DFT results

Ba1 N2 Ti1 [No. 129], H_i[0] center, 32-atom simulation cell
functional: HSE06 hybrid DFT
remark: doubtful
total spin magnetic moment of the cell: 0.000 μ_B
highest spin magnetic moment among all atomic sites: 0.000 μ_B

Li$_2$BaAs$_2$ [No. 139], Mg$_{Li}$, 1 in every 18 substituted
functional: DFT-LDA
remark: doubtful
total spin magnetic moment of the cell: 0.011 μ_B
highest spin magnetic moment among all atomic sites: 0.000 μ_B